1. w-AlN, missing nitrogen atom complexed with yttrium incorporated on the aluminum sublattice, charge +2, spin 1/2, about Cs symmetry, nucleus: N with 4 Al at 1.85 to 1.94 Å, 1.85 Å from the atom with the most spin, mean of 2 alike: PBEsol on HSE06 geometries isotropic part of the nitrogen-14 hyperfine tensor 5.21 MHz, axial part b of the ¹⁴N hyperfine interaction (A∥ = a_iso + 2b) 0.85 MHz, ¹⁴N NQCC 0.66 MHz, ∫(ρ↑ − ρ↓) dV over the atom's Voronoi cell 0.018 electrons
2. wurtzite GaN (#186), gold interstitial, charge 0, spin 1/2, about C1 symmetry, nucleus: N with 4 Ga at 1.91 to 1.97 Å, 1.91 Å from the atom with the most spin: r²SCAN on HSE06 geometries (remark: in a test radical the isotropic part was over 25% off the all-electron value) isotropic part of the nitrogen-14 hyperfine tensor 33.0 MHz, axial part b of the ¹⁴N hyperfine interaction (A∥ = a_iso + 2b) 4.40 MHz
3. beta-Si3N4 (P63/m), C on Si's site next to Ti on Si's site, charge +1, spin 1/2, about C1 symmetry, nucleus: N with 2 Si at 1.72 Å and 1 Ti at 1.88 Å, 2.77 Å from the atom with the most spin: HSE06 isotropic part of the nitrogen-14 hyperfine tensor 7.30 MHz, axial part b of the ¹⁴N hyperfine interaction (A∥ = a_iso + 2b) 4.31 MHz, ¹⁴N NQCC 0.81 MHz, EFG asymmetry parameter η 0.37, ∫(ρ↑ − ρ↓) dV over the atom's Voronoi cell 0.076 electrons, s contribution to the site's PAW-sphere spin magnetisation 0.003 electrons
4. sinoite (Si₂N₂O), nitrogen antisite on the oxygen site complexed with a nitrogen antisite on the oxygen site, charge +1, spin 1/2, about Cs symmetry, nucleus: N with 1 N at 1.37 Å and 2 Si at 1.84 Å, part of the defect and with the most spin: DD-PBE0 on HSE06 geometries isotropic part of the nitrogen-14 hyperfine tensor 24.9 MHz, axial part b of the ¹⁴N hyperfine interaction (A∥ = a_iso + 2b) 27.2 MHz, ¹⁴N NQCC 3.62 MHz, ∫(ρ↑ − ρ↓) dV over the atom's Voronoi cell 0.507 electrons
5. cubic BN (#216), missing nitrogen atom complexed with silicon incorporated on the boron sublattice, charge -1, spin 1/2, about C1 symmetry, nucleus: N with 4 B at 1.55 to 1.58 Å, 1.55 Å from the atom with the most spin: PBEsol on HSE06 geometries isotropic part of the nitrogen-14 hyperfine tensor 9.60 MHz, axial part b of the ¹⁴N hyperfine interaction (A∥ = a_iso + 2b) 2.18 MHz, ∫(ρ↑ − ρ↓) dV over the atom's Voronoi cell 0.037 electrons
6. monoclinic ZrO₂ (#14), silicon incorporated on the zirconium sublattice complexed with nitrogen incorporated on the oxygen sublattice, charge +2, spin 1/2, on the O site with 3 Zr at a mean 2.09 Å, about C1 symmetry, nucleus: N with 1 O at 1.36 Å, 1 Si at 1.84 Å and 1 Zr at 2.24 Å, part of the defect and with the most spin: HSE06 isotropic part of the nitrogen-14 hyperfine tensor 38.1 MHz, axial part b of the ¹⁴N hyperfine interaction (A∥ = a_iso + 2b) 40.7 MHz, ∫(ρ↑ − ρ↓) dV over the atom's Voronoi cell 0.741 electrons, s contribution to the site's PAW-sphere spin magnetisation 0.023 electrons, l = 1 component of the spin population in the atom's PAW sphere 0.518 electrons
7. tetragonal HfSiO₄ (#141), phosphorus incorporated on the silicon sublattice complexed with nitrogen incorporated on the oxygen sublattice, charge +1, spin 1/2, about Cs symmetry, nucleus: N with 1 P at 1.63 Å and 2 Hf at 2.24 to 2.32 Å, part of the defect and with the most spin: r²SCAN on HSE06 geometries (remark: in a test radical the isotropic part was over 25% off the all-electron value) isotropic part of the nitrogen-14 hyperfine tensor 49.0 MHz, axial part b of the ¹⁴N hyperfine interaction (A∥ = a_iso + 2b) 38.2 MHz
8. ordered Hf₀.₅Zr₀.₅O₂ (#7), scandium incorporated on the hafnium sublattice complexed with nitrogen incorporated on the oxygen sublattice, polar orthorhombic phase, Hf and Zr in alternate (001) planes, charge +3, spin 1/2, on the O site with 2 Hf and 1 Zr at a mean 2.11 Å, about C1 symmetry, nucleus: N with 2 O at 1.34 to 1.35 Å, 1 Sc at 2.29 Å and 1 Hf at 2.30 Å, part of the defect and with the most spin: HSE06 isotropic part of the nitrogen-14 hyperfine tensor 33.0 MHz, axial part b of the ¹⁴N hyperfine interaction (A∥ = a_iso + 2b) 35.1 MHz, ¹⁴N NQCC 4.62 MHz, EFG asymmetry parameter η 0.31, ∫(ρ↑ − ρ↓) dV over the atom's Voronoi cell 0.573 electrons, s contribution to the site's PAW-sphere spin magnetisation 0.019 electrons